Relaxed structures from a DFT study of interstitial H in Ga7AlAs8 (F-43m)

They can include metastable forms and reference structures, such as a clean host or a free molecule. Learned potentials proposed many of the starting structures, and made any amorphous part.

A periodic cell (Al4As32Ga28H, charge +1), relaxed in r2SCAN with forces of up to 0.59 eV/Å left:
65
Lattice="0 11.3396 0 -11.3396 0 0 0 0 11.3396" pbc="T T T"
Al -5.676 0.02 0.002
Ga -8.503 2.882 0.018
Ga -5.658 5.673 -0.001
Al -0.012 5.694 0.003
Ga -2.864 8.516 0.021
H -10.382 10.759 0.715
As -7.086 1.442 1.412
As -1.469 1.482 1.448
As -9.928 4.289 1.415
As -4.259 4.277 1.431
As -7.055 7.073 1.428
As -1.428 7.107 1.419
As -4.272 9.938 1.419
As -9.702 9.764 1.621
Ga -2.866 0.002 2.837
Ga -11.312 2.868 2.837
Ga -5.675 2.857 2.839
Ga -8.5 5.682 2.838
Ga -2.836 5.687 2.846
Ga -5.655 8.508 2.849
Ga -8.406 0.059 2.933
Ga -0.061 8.496 2.884
As -9.93 1.43 4.265
As -4.258 1.438 4.257
As -7.087 4.272 4.258
As -1.412 4.266 4.251
As -9.918 7.101 4.256
As -4.251 7.092 4.27
As -7.04 9.926 4.299
As -1.436 9.955 4.263
Ga -5.65 0.021 5.694
Al -0.008 0.02 5.678
Ga -8.501 2.852 5.667
Ga -2.838 2.858 5.667
Al -5.675 5.683 5.682
Ga -0.004 5.689 5.666
Ga -8.502 8.519 5.677
Ga -2.838 8.516 5.676
As -7.085 1.437 7.09
As -1.423 1.441 7.084
As -9.907 4.293 7.066
As -4.252 4.271 7.089
As -7.089 7.106 7.092
As -1.412 7.105 7.09
As -9.925 9.942 7.079
As -4.25 9.936 7.093
Ga -8.503 0.004 8.485
Ga -2.861 0.034 8.487
Ga -5.667 2.855 8.504
Ga -0.015 2.907 8.455
Ga -8.502 5.693 8.507
Ga -2.838 5.693 8.501
Ga -11.316 8.518 8.492
Ga -5.672 8.523 8.503
As -4.262 1.437 9.931
As -9.896 1.501 9.864
As -7.085 4.271 9.921
As -1.421 4.283 9.92
As -9.929 7.098 9.928
As -4.259 7.104 9.922
As -7.086 9.948 9.92
As -1.459 9.912 9.892
Ga -0.298 0.326 11.04
Ga -2.869 2.894 11.331
Ga -8.429 8.451 11.303

A periodic cell (Al4As32Ga28H, charge -1), relaxed in r2SCAN with forces of up to 0.25 eV/Å left:
65
Lattice="0 11.3396 0 -11.3396 0 0 0 0 11.3396" pbc="T T T"
Al -0.029 5.671 0.009
Al -5.669 11.311 0.009
As -7.095 1.398 1.384
As -1.423 1.407 1.408
As -9.942 4.244 1.384
As -4.243 4.255 1.395
As -7.086 7.098 1.396
As -1.456 7.071 1.438
As -9.932 9.916 1.409
As -4.268 9.885 1.438
Ga -8.519 0.008 2.823
Ga -11.333 2.821 2.824
Ga -5.671 2.82 2.774
Ga -8.521 5.669 2.774
Ga -0.014 8.496 2.826
Ga -2.843 11.325 2.826
Ga -2.906 5.691 2.89
Ga -5.649 8.435 2.89
As -7.122 4.219 4.126
As -4.252 1.427 4.237
As -1.41 4.256 4.226
As -9.912 7.088 4.237
As -7.084 9.93 4.225
As -1.454 9.885 4.25
As -9.939 1.402 4.257
As -4.412 6.928 4.393
Ga -2.906 8.434 5.627
Al -0.026 11.314 5.648
Ga -2.791 2.824 5.654
Ga -8.468 2.873 5.651
Ga -0.003 5.671 5.654
Ga -8.515 8.55 5.654
Ga -5.669 11.337 5.655
Al -5.982 5.357 5.963
H -6.939 4.4 6.904
As -7.081 1.414 7.063
As -1.405 1.398 7.076
As -4.146 4.218 7.106
As -9.927 4.259 7.063
As -1.412 7.1 7.067
As -7.122 7.192 7.106
As -9.943 9.935 7.075
As -4.241 9.927 7.067
Ga -8.5 0.004 8.478
Ga -2.839 0.006 8.502
Ga -11.335 2.84 8.479
Ga -5.663 2.862 8.455
Ga -8.478 5.676 8.456
Ga -2.792 5.67 8.501
Ga -11.334 8.502 8.503
Ga -5.671 8.548 8.502
As -9.923 1.416 9.902
As -4.272 1.399 9.925
As -1.404 4.244 9.922
As -7.08 4.259 9.905
As -9.942 7.067 9.924
As -4.254 7.086 9.897
As -7.097 9.936 9.923
As -1.424 9.917 9.916
Ga -8.498 2.841 11.313
Ga -2.838 2.821 11.318
Ga -5.672 5.669 11.326
Ga -8.52 8.501 11.317
Ga -2.843 8.497 11.337
Ga -0.001 11.338 11.326

A periodic cell (Al4As32Ga28H, atomic moments summing to 0.6 μB), relaxed in r2SCAN with forces of up to 0.22 eV/Å left:
65
Lattice="0 11.3396 0 -11.3396 0 0 0 0 11.3396" pbc="T T T"
Al -5.675 0.026 -0.001
Ga -5.66 5.682 0.001
Al -0.006 5.698 0
H -10.711 10.553 0.816
As -7.085 1.45 1.412
As -1.479 1.523 1.411
As -9.917 4.29 1.41
As -4.263 4.301 1.425
As -7.048 7.082 1.421
As -1.408 7.125 1.415
As -4.251 9.954 1.411
As -9.619 9.668 1.696
Ga -2.827 0.024 2.821
Ga -11.335 2.881 2.822
Ga -5.66 2.856 2.834
Ga -8.494 5.689 2.837
Ga -2.831 5.706 2.832
Ga -5.656 8.529 2.832
Ga -8.428 0.054 2.906
Ga -11.336 8.444 2.917
As -9.933 1.445 4.247
As -1.406 9.945 4.242
As -4.246 1.432 4.25
As -7.08 4.268 4.251
As -1.415 4.283 4.251
As -9.914 7.054 4.307
As -4.253 7.106 4.257
As -7.049 9.939 4.279
Ga -5.661 0.017 5.681
Al -0.004 0.026 5.667
Ga -8.503 2.856 5.667
Ga -2.832 2.857 5.661
Al -5.671 5.689 5.672
Ga -0.006 5.668 5.7
Ga -8.496 8.523 5.67
Ga -2.831 8.529 5.66
As -7.083 1.44 7.086
As -1.414 1.449 7.083
As -9.908 4.278 7.087
As -4.244 4.281 7.083
As -7.079 7.111 7.09
As -1.412 7.119 7.086
As -4.259 9.941 7.067
As -9.917 9.953 7.074
Ga -8.506 0.02 8.499
Ga -2.885 0.042 8.46
Ga -11.338 2.884 8.487
Ga -5.671 2.868 8.497
Ga -8.504 5.702 8.505
Ga -2.832 5.705 8.504
Ga -5.661 8.528 8.503
Ga -11.337 8.55 8.493
As -1.479 9.965 9.847
As -4.267 1.449 9.923
As -9.913 1.478 9.887
As -7.084 4.282 9.918
As -1.418 4.285 9.918
As -9.936 7.117 9.92
As -4.246 7.116 9.928
As -7.082 9.947 9.917
Ga -0.226 0.228 11.147
Ga -8.507 2.872 11.338
Ga -2.883 2.909 11.332
Ga -8.43 8.455 11.31
Ga -2.829 8.547 11.336

A periodic cell (Al4As32Ga28H, charge +1), relaxed in r2SCAN with forces of up to 0.57 eV/Å left:
65
Lattice="0 11.3396 0 -11.3396 0 0 0 0 11.3396" pbc="T T T"
As -10.101 9.692 1.213
As -1.399 1.419 1.421
As -7.009 1.477 1.376
As -9.902 4.261 1.42
As -4.219 4.265 1.4
As -7.066 7.089 1.418
As -1.418 7.059 1.403
As -4.223 9.923 1.416
H -9.116 10.483 2.031
Ga -11.323 2.851 2.821
Ga -5.603 2.875 2.845
Ga -8.48 5.67 2.831
Ga -2.825 5.665 2.839
Ga -5.627 8.502 2.821
Ga -2.812 11.337 2.834
Ga -0.049 8.43 2.889
Ga -8.178 0.315 3.116
As -7.065 4.255 4.249
As -9.934 1.446 4.294
As -4.223 1.414 4.256
As -1.401 4.251 4.251
As -9.899 7.075 4.261
As -4.243 7.075 4.255
As -7.018 9.904 4.299
As -1.406 9.921 4.26
Ga -5.608 0.006 5.711
Ga -2.811 2.835 5.673
Ga -8.476 2.857 5.688
Ga -11.329 5.663 5.673
Al -5.652 5.663 5.675
Ga -8.501 8.505 5.684
Ga -2.825 8.493 5.666
Al -11.325 11.31 5.691
As -7.063 1.419 7.092
As -1.395 1.413 7.082
As -9.909 4.247 7.084
As -4.231 4.251 7.085
As -7.067 7.089 7.078
As -1.407 7.082 7.082
As -9.902 9.917 7.1
As -4.219 9.911 7.1
Ga -2.821 0.007 8.498
Ga -11.326 2.833 8.5
Ga -5.64 2.836 8.505
Ga -8.482 5.657 8.475
Ga -2.82 5.666 8.502
Ga -11.328 8.494 8.495
Ga -5.65 8.499 8.5
Ga -8.479 11.338 8.501
As -9.892 1.423 9.916
As -4.24 1.409 9.925
As -1.405 4.244 9.916
As -7.063 4.257 9.911
As -9.924 7.032 9.879
As -4.237 7.084 9.92
As -7.065 9.921 9.915
As -1.42 9.913 9.901
Ga -8.454 8.41 11.235
Ga -0.036 0.042 11.273
Ga -2.818 2.83 11.33
Ga -8.499 2.867 11.328
Al -11.33 5.649 11.333
Ga -5.653 5.672 11.336
Ga -2.823 8.5 11.336
Al -5.635 11.315 11.335

A periodic cell (Al4As32Ga28H, charge +1), relaxed in r2SCAN with forces of up to 0.42 eV/Å left:
65
Lattice="0 11.3396 0 -11.3396 0 0 0 0 11.3396" pbc="T T T"
Ga -8.514 2.833 0.013
Al -11.316 5.7 0.028
Ga -8.515 8.498 0.005
Ga -2.841 8.502 0.012
Al -5.74 11.278 0.081
Ga -2.553 3.122 0.306
As -7.105 1.421 1.444
As -9.93 4.246 1.431
As -7.097 7.077 1.419
As -1.427 7.088 1.432
As -9.936 9.917 1.418
As -4.256 9.909 1.442
As -1.39 1.381 1.477
As -4.293 4.287 1.478
Ga -8.511 5.666 2.843
Ga -5.68 8.487 2.845
Ga -0.008 8.506 2.844
Ga -8.525 11.332 2.845
Ga -11.319 2.835 2.88
Ga -5.684 2.812 2.876
Ga -2.839 5.699 2.88
Ga -2.868 11.331 2.874
As -7.105 9.906 4.249
As -9.942 1.393 4.273
As -4.268 1.408 4.284
As -7.103 4.247 4.264
As -1.426 4.25 4.269
As -9.933 7.082 4.258
As -4.281 7.073 4.277
As -1.429 9.915 4.263
Ga -8.54 2.831 5.656
Ga -2.842 2.834 5.68
Al -5.693 5.655 5.688
Ga -0.006 5.668 5.68
Ga -8.518 8.497 5.676
Ga -2.841 8.478 5.657
Ga -5.696 11.318 5.667
Al -0.019 11.324 5.688
As -7.144 1.396 7.051
As -1.431 1.415 7.095
As -9.934 4.248 7.095
As -4.26 4.246 7.096
As -7.102 7.08 7.094
As -1.43 7.076 7.096
As -9.938 9.91 7.095
As -4.274 9.877 7.056
Ga -5.765 2.852 8.42
Ga -2.821 11.259 8.432
Ga -11.332 2.812 8.506
Ga -8.515 5.668 8.51
Ga -2.865 5.682 8.512
Ga -5.686 8.493 8.506
Ga -0.006 8.493 8.511
Ga -8.526 11.328 8.506
As -4.482 1.205 9.721
As -9.925 1.413 9.933
As -7.101 4.241 9.929
As -1.373 4.298 9.904
As -9.922 7.089 9.926
As -4.265 7.093 9.934
As -7.104 9.912 9.92
As -1.428 9.912 9.929
H -3.539 2.169 10.41
Ga -5.683 5.674 11.327
Ga -11.338 11.332 11.328

A periodic cell (Al4As32Ga28H, charge -1), relaxed in r2SCAN with forces of up to 0.16 eV/Å left:
65
Lattice="0 11.3396 0 -11.3396 0 0 0 0 11.3396" pbc="T T T"
Al -0.035 5.7 0.009
Ga -2.819 8.468 0.036
As -7.115 1.379 1.376
As -1.423 1.444 1.408
As -4.308 4.234 1.377
As -9.937 4.269 1.385
As -7.097 7.105 1.41
As -9.952 9.909 1.409
As -4.243 9.962 1.379
As -1.512 6.986 1.489
Ga -8.55 0.009 2.824
Ga -2.847 0.031 2.831
Ga -5.72 2.828 2.803
Ga 0 2.863 2.828
Ga -8.547 5.688 2.815
Ga -0.061 8.471 2.792
Ga -5.7 8.598 2.788
Ga -3.084 5.538 3.052
As -9.944 1.431 4.248
As -4.265 1.448 4.243
As -7.159 4.237 4.192
As -9.939 7.115 4.239
As -7.117 9.96 4.239
As -1.4 9.96 4.226
As -1.402 4.244 4.283
H -4.31 4.586 4.286
As -4.282 7.295 4.254
Al -5.392 5.448 5.371
Ga -5.672 0.023 5.652
Ga -2.823 2.831 5.692
Ga -8.524 2.852 5.657
Ga -11.335 5.686 5.663
Ga -8.447 8.458 5.672
Ga -2.821 8.599 5.673
Al -11.317 11.328 5.666
As -6.972 6.974 6.953
As -7.09 1.443 7.077
As -1.396 1.386 7.092
As -4.21 4.237 7.135
As -9.922 4.274 7.088
As -1.429 7.114 7.071
As -9.893 9.9 7.067
As -4.264 9.96 7.1
Ga -8.469 5.725 8.449
Ga -5.697 8.458 8.433
Ga -8.505 0.005 8.485
Ga -2.837 0.008 8.523
Ga 0.001 2.842 8.49
Ga -5.67 2.854 8.508
Ga -2.831 5.691 8.514
Ga -11.337 8.518 8.498
As -9.927 1.421 9.912
As -4.259 1.429 9.922
As -7.106 4.274 9.903
As -1.409 4.268 9.911
As -9.93 7.088 9.91
As -4.259 7.109 9.914
As -7.087 9.904 9.875
As -1.429 9.912 9.938
Ga -0.009 0.007 11.334
Ga -8.508 2.843 11.324
Ga -2.841 2.86 11.322
Ga -5.682 5.684 11.314
Ga -8.514 8.515 11.316
Al -5.681 11.33 11.296

A periodic cell (Al4As32Ga28H, charge -1), relaxed in r2SCAN with forces of up to 0.14 eV/Å left:
65
Lattice="0 11.3396 0 -11.3396 0 0 0 0 11.3396" pbc="T T T"
Ga -8.509 2.855 0.002
Ga -2.811 8.496 0.002
Al -5.425 0.241 0.18
Ga -3.148 2.517 0.231
H -4.268 1.395 1.09
As -7.117 1.475 1.449
As -9.914 4.28 1.415
As -7.086 7.11 1.415
As -1.385 7.092 1.414
As -9.895 9.918 1.413
As -4.19 9.889 1.449
As -1.363 1.374 1.454
As -4.291 4.303 1.452
Ga -8.501 0.019 2.83
Ga -11.314 2.844 2.83
Ga -8.489 5.684 2.839
Ga -2.822 5.692 2.829
Ga -11.321 8.515 2.839
Ga -5.646 8.506 2.831
Ga -5.694 2.882 2.864
Ga -2.784 11.31 2.866
As -4.24 1.425 4.235
As -1.403 4.264 4.243
As -7.072 9.934 4.239
As -9.918 1.422 4.26
As -7.098 4.293 4.309
As -9.908 7.097 4.261
As -4.244 7.086 4.259
As -1.371 9.906 4.31
Al -11.298 0.007 5.7
Ga -5.651 0.015 5.659
Ga -8.526 2.845 5.681
Ga -2.828 2.84 5.655
Ga -11.329 5.677 5.678
Al -5.66 5.709 5.7
Ga -8.484 8.521 5.674
Ga -2.822 8.48 5.681
As -7.092 1.428 7.066
As -1.377 1.452 7.07
As -9.934 4.259 7.117
As -4.215 4.291 7.069
As -7.066 7.133 7.121
As -1.409 7.07 7.116
As -9.872 9.94 7.119
As -4.239 9.913 7.066
Ga -5.673 2.88 8.427
Ga -2.786 11.331 8.427
Ga -8.497 5.692 8.507
Ga -11.315 8.51 8.505
Ga -8.436 0.002 8.56
Ga -0.044 2.887 8.569
Ga -2.781 5.623 8.57
Ga -5.667 8.571 8.561
As -4.27 1.395 9.72
As -9.91 1.435 9.917
As -7.072 4.262 9.915
As -9.916 7.092 9.938
As -4.233 7.096 9.918
As -1.403 9.934 9.917
As -6.968 10.04 10.038
As -1.518 4.149 10.063
Ga -11.303 0.001 11.337
Al -0.025 5.641 11.314
Ga -5.667 5.701 11.337
Ga -8.456 8.547 11.301

A periodic cell (Al4As32Ga28H, charge +1), relaxed in r2SCAN:
65
Lattice="0 11.3396 0 -11.3396 0 0 0 0 11.3396" pbc="T T T"
As -10.159 9.693 1.216
As -1.421 1.418 1.424
As -7.036 1.468 1.376
As -9.922 4.261 1.42
As -4.243 4.26 1.406
As -7.083 7.083 1.426
As -1.45 7.053 1.405
As -4.242 9.921 1.419
H -9.309 10.603 2.119
Ga -2.836 0 2.836
Ga -11.337 2.847 2.821
Ga -5.634 2.87 2.842
Ga -8.503 5.668 2.836
Ga -2.85 5.66 2.843
Ga -5.645 8.5 2.822
Ga -0.087 8.418 2.891
Ga -8.186 0.32 3.133
As -1.42 4.246 4.25
As -4.249 1.416 4.256
As -9.949 1.455 4.309
As -7.087 4.255 4.253
As -9.923 7.073 4.261
As -4.262 7.077 4.26
As -7.043 9.897 4.3
As -1.429 9.922 4.26
Ga -5.638 0.006 5.707
Ga -2.833 2.836 5.673
Ga -8.498 2.872 5.706
Al -5.676 5.665 5.677
Ga -0.009 5.661 5.673
Ga -8.528 8.502 5.687
Ga -2.843 8.495 5.67
Al -0.007 11.312 5.692
As -7.084 1.421 7.096
As -1.418 1.413 7.083
As -9.932 4.259 7.1
As -4.254 4.25 7.086
As -7.091 7.087 7.083
As -1.424 7.079 7.084
As -9.923 9.919 7.102
As -4.248 9.912 7.096
Ga -8.501 0.002 8.503
Ga -2.847 0.005 8.493
Ga -5.661 2.836 8.51
Ga -0.007 2.831 8.503
Ga -8.505 5.667 8.497
Ga -2.839 5.664 8.501
Ga -5.674 8.499 8.502
Ga -0.004 8.491 8.497
As -9.92 1.416 9.921
As -4.257 1.409 9.927
As -1.424 4.244 9.916
As -7.087 4.253 9.919
As -9.941 7.052 9.907
As -4.26 7.081 9.918
As -7.086 9.925 9.919
As -1.45 9.907 9.89
Ga -0.079 0.032 11.265
Ga -2.836 2.832 11.333
Ga -8.523 2.859 11.332
Al -0.014 5.649 11.338
Ga -5.671 5.669 11.337
Ga -8.465 8.433 11.271
Ga -2.846 8.497 11.334
Al -5.651 11.314 11.336

A periodic cell (Al4As32Ga28H, charge +1), relaxed in r2SCAN with forces of up to 0.50 eV/Å left:
65
Lattice="0 11.3396 0 -11.3396 0 0 0 0 11.3396" pbc="T T T"
Al -5.675 0.023 0.005
Ga -8.501 2.889 0.015
Al -0.009 5.694 0.004
Ga -2.857 8.521 0.018
H -10.447 10.675 0.704
As -7.088 1.447 1.41
As -1.466 1.486 1.447
As -9.924 4.291 1.416
As -4.26 4.279 1.431
As -7.05 7.071 1.432
As -1.429 7.104 1.418
As -4.266 9.941 1.418
As -9.709 9.737 1.629
Ga -2.859 0.002 2.838
Ga -11.314 2.876 2.836
Ga -5.672 2.855 2.839
Ga -8.498 5.681 2.842
Ga -2.837 5.688 2.845
Ga -5.653 8.512 2.847
Ga -8.421 0.062 2.916
Ga -0.06 8.473 2.897
As -9.931 1.436 4.26
As -4.253 1.438 4.257
As -7.084 4.269 4.258
As -1.413 4.27 4.254
As -9.914 7.094 4.269
As -4.251 7.094 4.268
As -7.05 9.931 4.289
As -1.431 9.951 4.264
Ga -5.655 0.022 5.686
Al -0.006 0.022 5.675
Ga -8.5 2.852 5.667
Ga -2.837 2.861 5.669
Al -5.674 5.684 5.68
Ga -0.004 5.687 5.674
Ga -8.499 8.522 5.68
Ga -2.839 8.517 5.675
As -7.083 1.438 7.09
As -1.419 1.444 7.083
As -9.904 4.292 7.071
As -4.251 4.276 7.089
As -7.084 7.107 7.092
As -1.411 7.11 7.092
As -9.925 9.945 7.079
As -4.253 9.939 7.089
Ga -8.5 0.004 8.485
Ga -2.866 0.041 8.481
Ga -5.666 2.858 8.504
Ga -0.012 2.907 8.459
Ga -8.501 5.699 8.507
Ga -2.836 5.695 8.502
Ga -11.317 8.523 8.496
Ga -5.671 8.526 8.505
As -4.263 1.441 9.933
As -9.891 1.502 9.865
As -7.082 4.277 9.919
As -1.419 4.284 9.921
As -9.929 7.101 9.931
As -4.254 7.107 9.922
As -7.084 9.95 9.923
As -1.462 9.921 9.886
Ga -0.295 0.334 11.037
Ga -2.868 2.896 11.332
Ga -5.654 5.676 11.337
Ga -8.423 8.445 11.305

A periodic cell (Al4As32Ga28H, charge -1), relaxed in r2SCAN with forces of up to 0.17 eV/Å left:
65
Lattice="0 11.3396 0 -11.3396 0 0 0 0 11.3396" pbc="T T T"
Ga -0.001 0.017 0.004
Al -5.673 0.06 0.026
Ga -2.83 2.827 0.004
Ga -8.497 2.871 0.005
Al -11.305 5.691 0.026
Ga -8.543 8.534 0.004
As -1.418 1.416 1.439
As -7.079 1.482 1.448
As -4.25 4.256 1.39
As -7.111 7.116 1.392
As -1.386 7.13 1.396
As -9.946 9.944 1.447
As -4.231 9.978 1.395
As -9.885 4.286 1.452
Ga -8.507 0.041 2.835
Ga -11.328 2.852 2.833
Ga -2.802 5.675 2.752
Ga -5.686 8.563 2.753
Ga -5.681 2.921 2.891
Ga -8.441 5.681 2.893
Ga -0.051 8.563 2.893
Ga -2.797 11.316 2.891
As -4.274 7.089 4.049
As -4.245 1.443 4.243
As -1.418 4.278 4.24
As -9.923 7.116 4.246
As -7.085 9.947 4.241
As -9.924 1.441 4.266
As -6.968 4.393 4.374
As -1.515 9.85 4.38
Ga -8.465 2.901 5.627
Al -0.031 11.338 5.648
Ga -5.677 0.048 5.662
Ga -2.825 2.843 5.666
Ga -11.323 5.685 5.665
Ga -8.529 8.547 5.668
Al -5.401 5.971 5.884
Ga -3.112 8.254 5.853
H -4.284 7.07 6.752
As -1.4 1.442 7.082
As -7.098 1.454 7.079
As -4.202 4.232 7.119
As -9.912 4.266 7.081
As -1.382 7.064 7.116
As -7.141 7.167 7.119
As -9.928 9.97 7.085
As -4.298 9.991 7.115
Ga -8.503 0.037 8.509
Ga -2.833 0.04 8.496
Ga -11.334 2.864 8.507
Ga -5.663 2.85 8.497
Ga -8.512 5.7 8.499
Ga -2.803 5.66 8.531
Ga -11.332 8.532 8.494
Ga -5.71 8.571 8.524
As -9.923 1.446 9.933
As -4.256 1.435 9.924
As -7.081 4.281 9.91
As -9.933 7.107 9.92
As -4.258 7.116 9.901
As -1.42 9.947 9.912
As -1.385 4.259 9.972
As -7.111 9.983 9.975
Ga -5.662 5.706 11.33
Ga -2.84 8.521 11.327

A periodic cell (Al8As64Ga56H, charge +1), relaxed in r2SCAN with forces of up to 0.11 eV/Å left:
129
Lattice="-11.3396 0 11.3396 0 11.3396 11.3396 -11.3396 11.3396 0" pbc="T T T"
H -10.452 10.69 0.721
As -1.47 1.472 1.447
As -4.257 4.262 1.427
As -7.05 7.057 1.433
As -9.691 9.718 1.632
As -4.257 1.423 4.253
As -7.084 4.252 4.258
As -1.417 4.251 4.255
As -9.911 7.077 4.267
As -4.242 7.079 4.263
As -12.767 9.94 4.26
As -7.04 9.908 4.296
As -9.923 12.761 4.26
Al -5.668 5.668 5.673
Ga -8.501 8.505 5.69
Al -11.337 11.344 5.677
Ga -14.174 14.173 5.675
As -7.088 1.422 7.087
As -9.915 4.272 7.072
As -4.253 4.253 7.088
As -12.758 7.099 7.081
As -7.082 7.082 7.091
As -1.417 7.085 7.089
As -15.595 9.93 7.086
As -9.923 9.928 7.087
As -4.251 9.914 7.088
As -12.755 12.758 7.087
As -7.089 12.761 7.085
As -9.924 15.596 7.089
Ga -8.506 5.678 8.511
Ga -11.341 8.512 8.503
Ga -5.677 8.508 8.511
Ga -14.175 11.344 8.505
Ga -8.507 11.344 8.504
Ga -17.005 14.174 8.507
Ga -11.341 14.177 8.506
Ga -14.174 17.005 8.506
As -9.902 1.477 9.864
As -12.765 4.276 9.913
As -7.088 4.252 9.921
As -15.596 7.097 9.919
As -9.926 7.095 9.92
As -4.255 7.087 9.92
As -18.42 9.936 9.917
As -12.759 9.927 9.921
As -7.093 9.928 9.92
As -1.467 9.892 9.873
As -15.592 12.759 9.925
As -9.924 12.76 9.922
As -4.268 12.767 9.917
As -12.757 15.595 9.923
As -7.09 15.597 9.921
As -9.926 18.423 9.922
Al -11.346 5.686 11.331
Ga -5.674 5.673 11.341
Ga -14.175 8.51 11.339
Ga -8.509 8.511 11.337
Al -17.001 11.342 11.341
Ga -11.341 11.343 11.338
Al -5.685 11.35 11.331
Ga -14.174 14.177 11.339
Ga -8.508 14.178 11.338
Al -11.339 17.004 11.339
Ga -8.506 2.859 11.362
Ga -2.865 8.504 11.36
As -12.764 18.424 12.745
As -9.927 4.277 12.753
As -12.757 7.093 12.753
As -7.091 7.091 12.753
As -15.591 9.927 12.757
As -9.925 9.926 12.755
As -4.277 9.93 12.752
As -18.419 12.763 12.751
As -12.758 12.759 12.755
As -7.092 12.761 12.753
As -15.594 15.598 12.753
As -9.924 15.595 12.755
Ga -14.164 5.676 14.174
Ga -8.503 5.68 14.178
Ga -16.982 8.5 14.181
Ga -11.343 8.51 14.171
Ga -5.681 8.505 14.176
Ga -14.175 11.344 14.173
Ga -8.509 11.345 14.17
Ga -2.866 11.323 14.176
Ga -22.654 14.2 14.177
Ga -17.009 14.188 14.176
Ga -11.342 14.178 14.17
Ga -5.679 14.173 14.173
Ga -14.186 17.015 14.176
Ga -8.503 16.994 14.176
Ga -11.4 19.791 14.235
Ga -19.747 11.382 14.267
As -9.927 7.092 15.59
As -12.758 9.928 15.588
As -7.092 9.928 15.589
As -15.595 12.763 15.588
As -9.926 12.762 15.587
As -18.429 15.601 15.59
As -12.759 15.601 15.585
As -15.6 18.433 15.59
Ga -11.336 5.672 17.008
Ga -14.164 8.507 17.006
Ga -8.503 8.504 17.002
Ga -5.675 11.341 17.007
Ga -16.986 11.353 17.03
Al -11.347 11.35 16.995
Ga -19.841 14.187 17.011
Ga -14.184 14.19 16.999
Ga -8.507 14.173 17.003
Al -17.013 17.015 17.006
Ga -11.349 17.013 17.009
Ga -14.187 19.848 17.008
As -9.928 9.93 18.405
As -12.763 12.769 18.409
As -15.598 15.603 18.42
As -18.428 18.432 18.42
Ga -8.506 11.322 19.819
Ga -14.206 11.365 19.812
Ga -17.017 14.187 19.834
Ga -11.363 14.224 19.799
Ga -19.841 17.013 19.836
Ga -14.185 17.026 19.831
Ga -22.654 19.841 19.82
Ga -17.011 19.848 19.834
Ga -11.651 11.645 22.374
Ga -19.757 19.769 22.634
Ga -14.209 14.216 22.658
Ga -16.994 16.999 22.668

A periodic cell (Al8As64Ga56H, charge -1), relaxed in r2SCAN:
129
Lattice="-11.3396 0 11.3396 0 11.3396 11.3396 -11.3396 11.3396 0" pbc="T T T"
Ga -5.673 5.665 0.008
As -1.413 1.416 1.412
As -4.238 4.257 1.417
As -7.082 7.098 1.416
As -9.921 9.924 1.414
Ga -2.837 0.004 2.836
Ga -11.332 8.5 2.837
Ga -2.907 5.708 2.906
Ga -5.634 8.434 2.904
As -7.113 4.225 4.137
As -4.251 1.426 4.25
As -1.418 4.256 4.238
As -12.755 9.922 4.246
As -7.083 9.922 4.239
As -9.926 12.753 4.25
As -9.91 7.086 4.252
As -4.407 6.936 4.406
Ga -2.905 8.434 5.633
Ga -5.669 0.003 5.668
Ga -8.466 2.873 5.655
Ga -11.337 5.67 5.669
Ga -0.009 5.665 5.673
Ga -14.172 8.507 5.67
Ga -8.521 8.548 5.669
Al -11.343 11.336 5.67
Ga -5.673 11.33 5.673
Ga -14.134 14.16 5.667
Ga -8.508 14.17 5.668
Al -5.99 5.353 5.986
H -6.96 4.379 6.955
As -7.076 1.424 7.076
As -4.143 4.225 7.113
As -9.916 4.263 7.076
As -12.754 7.089 7.087
As -1.417 7.098 7.081
As -7.113 7.204 7.112
As -15.59 9.925 7.087
As -9.946 9.932 7.097
As -4.24 9.922 7.083
As -12.748 12.735 7.093
As -7.09 12.753 7.089
As -9.925 15.588 7.09
Ga -8.489 0.007 8.488
Ga -11.331 2.85 8.489
Ga -5.653 2.868 8.47
Ga -14.174 5.671 8.505
Ga -8.467 5.685 8.465
Ga -17.01 8.505 8.505
Ga -11.338 8.497 8.525
Ga -5.67 8.549 8.52
Ga -14.183 11.343 8.524
Ga -8.511 11.335 8.51
Ga -11.347 14.17 8.508
Ga -5.669 14.171 8.507
Ga -14.135 17.008 8.516
Ga -8.509 17.011 8.508
As -9.911 1.427 9.91
As -12.752 4.255 9.919
As -7.077 4.262 9.914
As -15.597 7.084 9.926
As -9.932 7.067 9.932
As -4.253 7.086 9.91
As -18.425 9.927 9.92
As -12.767 9.914 9.934
As -7.098 9.933 9.945
As -1.414 9.925 9.921
As -15.613 12.745 9.936
As -9.928 12.754 9.927
As -4.25 12.753 9.925
As -12.749 15.584 9.944
As -7.091 15.588 9.924
As -9.927 18.429 9.926
Ga -11.329 0.007 11.329
Ga -14.169 2.841 11.334
Ga -8.49 2.85 11.33
Ga -5.67 5.669 11.336
Ga -19.837 8.508 11.336
Ga -8.526 8.497 11.338
Ga -2.838 8.5 11.332
Ga -11.347 11.333 11.346
Al -5.67 11.336 11.341
Ga -14.182 14.155 11.338
Ga -8.51 14.17 11.345
Al -11.343 17.008 11.341
Al -11.357 5.678 11.356
Ga -14.182 8.498 11.361
Al -17.002 11.32 11.357
As -7.095 12.733 12.745
As -9.946 15.583 12.747
As -9.92 4.255 12.751
As -12.787 7.068 12.787
As -7.087 7.089 12.753
As -15.611 9.892 12.788
As -9.934 9.915 12.767
As -4.247 9.922 12.754
As -12.766 12.745 12.765
As -18.425 12.759 12.75
As -15.59 15.592 12.754
As -12.756 18.431 12.755
Ga -5.668 14.159 14.13
Ga -8.519 17.008 14.132
Ga -11.335 2.841 14.169
Ga -8.506 5.67 14.173
Ga -11.362 8.498 14.182
Ga -5.67 8.507 14.171
Ga -19.837 11.343 14.169
Ga -14.182 11.319 14.181
Ga -8.526 11.343 14.184
Ga -17.01 14.173 14.173
Ga -11.338 14.154 14.183
Ga -14.173 17.009 14.172
As -9.927 7.084 15.596
As -12.789 9.892 15.61
As -7.087 9.925 15.589
As -9.934 12.747 15.614
As -15.596 12.753 15.596
As -18.428 15.592 15.594
As -12.755 15.592 15.589
As -15.592 18.427 15.592
Ga -8.505 8.506 17.009
Al -11.358 11.321 17.001
Ga -14.174 14.174 17.009
Al -17.009 17.009 17.008
As -9.921 9.927 18.424
As -12.751 12.759 18.424
As -15.594 15.592 18.427
As -18.426 18.423 18.425
Ga -11.336 8.508 19.836
Ga -14.17 11.343 19.836
